First-principles data

[PW91] In2Ag5AuO4 [Pm] (remark: doubtful: it includes the strain energy of another functional's geometry): ΔE_mix vs. Pmma InAu3O2 and Pmma InAg3O2 = -13.59 meV/atom
[SevenNet-0 (machine-learned potential)] monoclinic indium silver gold oxide (InAg2AuO2) [P21/m] (remark: doubtful: the cell and its end members may not have kept one structure): ΔE_mix vs. Pmma InAu3O2 and Pmma InAg3O2 = -4.592 meV/atom